{"formula": "MgBr2(0001) [P-3m1]/CaZn2P2(0001) [P-3m1] stack, lattice match 2", "xc": "r2SCAN+rVV10", "work of separation [J/m²]": 0.227, "shortest distance across [Å]": 3.26, "interface dipole [eV]": -0.378}
{"formula": "LiF(100) [Fm-3m]/ErNiSb(100) [F-43m] stack", "xc": "r2SCAN+rVV10", "work of separation [J/m²]": 0.470, "shortest distance across [Å]": 2.04, "interface dipole [eV]": -1.34}
{"formula": "P42/mnm SnO2(101) on R-3m MgB9N(0001)", "xc": "r2SCAN+rVV10", "work of separation [J/m²]": 2.90, "shortest distance across [Å]": 1.41, "interface dipole [eV]": 0.970}
{"formula": "SrS(100) [Fm-3m]/AuI(001) [P42/ncm] stack", "xc": "r2SCAN+rVV10", "work of separation [J/m²]": 0.272, "shortest distance across [Å]": 3.84, "interface dipole [eV]": -0.110}
{"formula": "PbI2(0001) [P63mc]/SnSe(100) [Pnma] stack", "xc": "r2SCAN+rVV10", "work of separation [J/m²]": 0.235, "shortest distance across [Å]": 3.82, "interface dipole [eV]": -0.0272}
{"formula": "GaSb(110) [F-43m]/RbTmS2(10-14) [R-3m] stack", "xc": "r2SCAN+rVV10", "work of separation [J/m²]": 0.387, "shortest distance across [Å]": 2.46, "interface dipole [eV]": 1.33}
{"formula": "Fm-3m Co2MnSi(110) on R-3m B6As(01-12)", "xc": "r2SCAN+rVV10", "remark": "this method failed a lab check: work of separation", "work of separation [J/m²]": 3.04}
{"formula": "KBr(100) [Fm-3m]/Ca4Sb2O(001) [I4/mmm] stack", "xc": "r2SCAN+rVV10", "work of separation [J/m²]": 0.638, "shortest distance across [Å]": 3.04, "interface dipole [eV]": -1.16}
{"formula": "Imm2 SrSi6N8(010) on R-3 SbI3(01-12)", "xc": "r2SCAN+rVV10", "work of separation [J/m²]": 0.504, "shortest distance across [Å]": 2.18, "interface dipole [eV]": 0.592}
{"formula": "PbI2(0001) [P63mc] [4H polytype]/YCuS2(001) [Pnma] stack", "xc": "r2SCAN+rVV10", "work of separation [J/m²]": 0.178, "shortest distance across [Å]": 2.85, "interface dipole [eV]": -0.419}
{"formula": "PdCoO2(01-12) [R-3m]/Ti3AlC(100) [Pm-3m] stack", "xc": "r2SCAN+rVV10", "work of separation [J/m²]": 3.46, "shortest distance across [Å]": 1.85, "contact potential [eV]": 0.695}
{"formula": "CaF2(111) [Fm-3m]/Rb2PtCl6(111) [Fm-3m] stack", "xc": "r2SCAN+rVV10", "work of separation [J/m²]": 0.359, "shortest distance across [Å]": 2.61, "interface dipole [eV]": 0.443}
{"formula": "ZrRu(110) [Pm-3m]/GaN(11-20) [P63mc] stack, lattice match 2", "xc": "r2SCAN+rVV10", "remark": "this method failed a lab check: work of separation", "work of separation [J/m²]": 2.87}
{"formula": "ZrO2(100) [Pca21]/CaSb2O6(10-12) [P-31m] stack", "xc": "r2SCAN+rVV10", "work of separation [J/m²]": 1.54, "shortest distance across [Å]": 1.91, "interface dipole [eV]": 0.428}
{"formula": "BaSe(100) [Fm-3m]/Li2AgSb(100) [F-43m] stack", "xc": "r2SCAN+rVV10", "work of separation [J/m²]": 0.834, "shortest distance across [Å]": 2.75, "interface dipole [eV]": -1.15}
{"formula": "ScNiBi(110) [F-43m]/LaAlO3(10-14) [R-3c] stack", "xc": "r2SCAN+rVV10", "work of separation [J/m²]": 1.61, "shortest distance across [Å]": 2.04, "interface dipole [eV]": 1.06}